DFT results

Q: What does r²SCAN+rVV10 with HSE06 band edges give for MoP(0001) deposited on PbTi₃O₇(001) (remark: this method failed a lab check: a barrier's change between two metals on one substrate)?
A: The Φ_Bn is 0.572 eV and the Φ_Bp is 2.71 eV.

Q: What does r²SCAN+rVV10 with HSE06 band edges give for P63/mmc Ho(10-10) on P63/mmc Mg3BN3(10-10) (remark: this method failed a lab check: a barrier's change between two metals on one substrate; 4f levels left out)?
A: The Φ_Bn is 0.274 eV and the Φ_Bp is 2.30 eV.

Task: estimate the r²SCAN+rVV10 with HSE06 band edges result for the Mg(0001)–WS₂ monolayer interface (remark: this method failed a lab check: a barrier's change between two contacts, against spectra).
Answer: Φ_Bn 0.468 eV and Φ_Bp 1.60 eV

Task: estimate the r²SCAN+rVV10 with HSE06 band edges result for Cu₃Sn(001) deposited on ThCl₄(101) (remark: this method failed a lab check: a barrier's change between two metals on one substrate).
Answer: Φ_Bn 1.70 eV and Φ_Bp 3.38 eV

Q: What does r²SCAN+rVV10 with HSE06 band edges give for Al(111) deposited on MgB₉N(0001) (remark: this method failed a lab check: a barrier's change between two metals on one substrate)?
A: The Φ_Bn is 0.776 eV and the Φ_Bp is 1.58 eV.

Q: What does r²SCAN+rVV10 with HSE06 band edges give for hexagonal Co(0001) deposited on Si(111) (remark: this method failed a lab check: a barrier's change between two metals on one substrate)?
A: The Φ_Bn is 0.450 eV and the Φ_Bp is 0.666 eV.
When Co on Si is measured, the Schottky barrier for electrons is 0.81 eV (300 K, n-type, highest reported value).

Task: estimate the r²SCAN+rVV10 with HSE06 band edges result for Pnnm NiSb2(010) on Pnma BaCu2Se2(001) (remark: this method failed a lab check: a barrier's change between two metals on one substrate).
Answer: Φ_Bn 1.14 eV and Φ_Bp 0.550 eV

Q: What does r²SCAN+rVV10 with HSE06 band edges give for In(101) on a Hf-terminated orthorhombic perovskite-structured SrHfO₃(010) substrate?
A: The Φ_Bn is 2.06 eV.

Q: What does r²SCAN+rVV10 with HSE06 band edges give for Pd(111) on Sn-ended CaSnO3(010) (orthorhombic perovskite structure)?
A: The Φ_Bn is 1.93 eV.

Task: estimate the r²SCAN+rVV10 with HSE06 band edges result for ThIr₅(101̄0) deposited on Ge₂Sb₂Te₅(0001) (remark: this method failed a lab check: a barrier's change between two metals on one substrate).
Answer: Φ_Bn 0.108 eV and Φ_Bp 0.225 eV

Q: What does r²SCAN+rVV10 with HSE06 band edges give for P6/mmm NbB2(10-11) on Pm-3m Ca3SnO(110) (remark: this method failed a lab check: a barrier's change between two metals on one substrate)?
A: The Φ_Bn is 0.707 eV and the Φ_Bp is -0.466 eV.

Q: What does r²SCAN+rVV10 with HSE06 band edges give for Pm-3m Ni3Si(100) on I41/amd ThCl4(101) (remark: this method failed a lab check: a barrier's change between two metals on one substrate)?
A: The Φ_Bn is 1.36 eV and the Φ_Bp is 3.72 eV.

Task: estimate the r²SCAN+rVV10 with HSE06 band edges result for NiTe₂(0001) deposited on Si(111) (remark: this method failed a lab check: a barrier's change between two metals on one substrate).
Answer: Φ_Bn 0.141 eV and Φ_Bp 0.974 eV

Q: What does r²SCAN+rVV10 with HSE06 band edges give for TbZn(110) deposited on Cs₂PtC₂(101̄0), coincidence cell 2 (remark: this method failed a lab check: a barrier's change between two metals on one substrate; 4f levels left out)?
A: The Φ_Bn is 1.44 eV and the Φ_Bp is 0.0704 eV.

Q: What does r²SCAN+rVV10 with HSE06 band edges give for FePt(100) deposited on YAlO₃(001) (remark: this method failed a lab check: a barrier's change between two metals on one substrate)?
A: The Φ_Bn is 3.59 eV and the Φ_Bp is 3.77 eV.

Task: estimate the r²SCAN with HSE06 band edges result for the AlP(001)–Gd interface (remark: this method failed a lab check: a barrier's change between two contacts on one III–V crystal; this method failed a lab check: a barrier's change between two nitrides or other such compounds on Si or Ge; 4f levels left out).
Answer: Φ_Bn 0.257 eV and Φ_Bp 2.00 eV

Q: What does r²SCAN+rVV10 with HSE06 band edges give for Re(0001) on a ZrO₂(101) (tetragonal zirconia type) substrate?
A: The Φ_Bn is 1.71 eV.

Task: estimate the r²SCAN+rVV10 with HSE06 band edges result for fcc Co(111) deposited on InSb(110) (remark: this method failed a lab check: a barrier's change between two metals on one substrate).
Answer: Φ_Bn -0.315 eV and Φ_Bp 0.404 eV

Task: estimate the r²SCAN+rVV10 with HSE06 band edges result for Pm-3m AuZn(100) on Pnma CuSbS2(001) (remark: this method failed a lab check: a barrier's change between two metals on one substrate).
Answer: Φ_Bn 0.823 eV and Φ_Bp 0.816 eV

Q: What does r²SCAN+rVV10 with HSE06 band edges give for Ni₂Si(001) deposited on Ba₃W₂O₉(011̄2) (remark: this method failed a lab check: a barrier's change between two metals on one substrate)?
A: The Φ_Bn is 1.06 eV and the Φ_Bp is 3.86 eV.

Task: estimate the r²SCAN+rVV10 with HSE06 band edges result for Mo₂GaC(0001) deposited on MgF₂(101), coincidence cell 4 (remark: this method failed a lab check: a barrier's change between two metals on one substrate).
Answer: Φ_Bn 3.08 eV and Φ_Bp 6.55 eV

Task: estimate the r²SCAN+rVV10 with HSE06 band edges result for Fe₃Al₂Si₄(001) deposited on CuGaTe₂(103) (remark: this method failed a lab check: a barrier's change between two metals on one substrate).
Answer: Φ_Bn 1.00 eV and Φ_Bp 0.199 eV

Q: What does r²SCAN+rVV10 with HSE06 band edges give for P63/mmc Hf(0001) on P-3m1 CaMg2Bi2(0001) (remark: this method failed a lab check: a barrier's change between two metals on one substrate)?
A: The Φ_Bn is 0.418 eV.

Task: estimate the r²SCAN+rVV10 with HSE06 band edges result for Ag(111) deposited on K₃P(0001) (remark: this method failed a lab check: a barrier's change between two metals on one substrate).
Answer: Φ_Bn -0.150 eV and Φ_Bp 1.02 eV

Task: estimate the r²SCAN with HSE06 band edges result for the AlP(110)–Ca interface (remark: this method failed a lab check: a barrier's change between two contacts on one III–V crystal; this method failed a lab check: a barrier's change between two nitrides or other such compounds on Si or Ge).
Answer: Φ_Bn 0.468 eV and Φ_Bp 1.79 eV

Q: What does r²SCAN+rVV10 with HSE06 band edges give for Ag(111) on a Ga₂O₃(010) (β-gallia type) substrate?
A: The Φ_Bn is 1.49 eV.

Task: estimate the r²SCAN+rVV10 with HSE06 band edges result for Hf(0001) deposited on BaO₂(001) (remark: this method failed a lab check: a barrier's change between two metals on one substrate).
Answer: Φ_Bn 1.14 eV and Φ_Bp 2.71 eV

Task: estimate the r²SCAN+rVV10 with HSE06 band edges result for Ag(001) on a ZrO₂(001) (baddeleyite type) substrate.
Answer: Φ_Bn 1.11 eV

Q: What does r²SCAN+rVV10 with HSE06 band edges give for P63/mmc La(0001) on P41212 SiO2(101) (remark: this method failed a lab check: a barrier's change between two metals on one substrate)?
A: The Φ_Bn is 1.90 eV and the Φ_Bp is 5.66 eV.

Task: estimate the r²SCAN+rVV10 with HSE06 band edges result for Pd(110) deposited on B₆As(011̄2) (remark: this method failed a lab check: a barrier's change between two metals on one substrate).
Answer: Φ_Bn 1.75 eV and Φ_Bp 1.64 eV

Task: estimate the r²SCAN+rVV10 with HSE06 band edges result for Mg(0001) deposited on CaS(100) (remark: this method failed a lab check: a barrier's change between two metals on one substrate).
Answer: Φ_Bn 0.786 eV and Φ_Bp 2.61 eV

Task: estimate the r²SCAN+rVV10 with HSE06 band edges result for TiN(100) deposited on CsO(011) (remark: this method failed a lab check: a barrier's change between two metals on one substrate).
Answer: Φ_Bn 2.43 eV and Φ_Bp 0.794 eV